{"formula": "bare bixbyite In2O3(111)", "case": "reaction In* + HfCl4(g) → [1 Hf in In's place, with 1 Cl adsorbed]* + InCl3(g) at a top In atom (originally bonded to 5 O), 1.78 nm² cell", "xc": "ωB97M-V//r2SCAN+rVV10", "remark": "not checked against measurements", "energy change of the conversion reaction [eV]": -2.41}
{"formula": "m-HfO2(-111), clean surface", "case": "reaction Hf* + 2 AlCl3(g) → [2 Al in Hf's place, with 2 Cl adsorbed]* + HfCl4(g) at a top Hf atom (originally bonded to 6 O), lateral cell area of 1.31 nm²", "xc": "HSE06-D3(BJ)//r2SCAN+rVV10", "remark": "not checked against measurements", "energy change of the conversion reaction [eV]": -3.30}
{"formula": "bare MgO(100)", "case": "reaction Mg* + TiCl4(g) → [1 Ti in Mg's place, with 2 Cl adsorbed]* + MgCl2(g) at a top Mg atom (originally bonded to 5 O), 1.41 nm² cell", "xc": "r2SCAN+rVV10", "remark": "not checked against measurements", "energy change of the conversion reaction [eV]": -0.56}
{"formula": "(111)-oriented bixbyite Y2O3 with a clean surface", "case": "reaction Y* + HfCl4(g) → [1 Hf in Y's place, with 1 Cl adsorbed]* + YCl3(g) at a top Y atom (originally bonded to 5 O), lateral cell area of 1.94 nm²", "xc": "ωB97M-V//r2SCAN+rVV10", "remark": "not checked against measurements", "energy change of the conversion reaction [eV]": -2.22}
{"formula": "bare (010) face of beta-phase Ga2O3", "case": "reaction Ga* + SnCl4(g) → [1 Sn in Ga's place, with 1 Cl adsorbed]* + GaCl3(g) at a top Ga atom (originally bonded to 3 O), lateral cell area of 1.37 nm²", "xc": "HSE06-D3(BJ)//r2SCAN+rVV10", "remark": "not checked against measurements; the surface is metastable, as it has a lower form", "energy change of the conversion reaction [eV]": -0.67}
{"formula": "bare CaO(100)", "case": "reaction Ca* + TiCl4(g) → [1 Ti in Ca's place, with 2 Cl adsorbed]* + CaCl2(g) at a top Ca atom (originally bonded to 5 O), 1.37 nm² cell", "xc": "ωB97M-V//r2SCAN+rVV10", "remark": "not checked against measurements", "energy change of the conversion reaction [eV]": -2.45}
{"formula": "pristine anatase TiO2(101)", "case": "reaction Ti* + NbF5(g) → [1 Nb in Ti's place, with 1 F adsorbed]* + TiF4(g) at a top Ti atom (originally bonded to 5 O), lateral cell area of 1.55 nm²", "xc": "RPBE//r2SCAN+rVV10", "remark": "not checked against measurements", "energy change of the conversion reaction [eV]": -0.58}
{"formula": "pristine wurtzite ZnO(10-10)", "case": "reaction Zn* + Al(C2H5)3(g) → [1 Al in Zn's place, with 1 C2H5 adsorbed]* + Zn(C2H5)2(g) at a top Zn atom (originally bonded to 3 O), lateral cell area of 1.34 nm²", "xc": "RPBE//r2SCAN+rVV10", "remark": "not checked against measurements", "energy change of the conversion reaction [eV]": -2.48}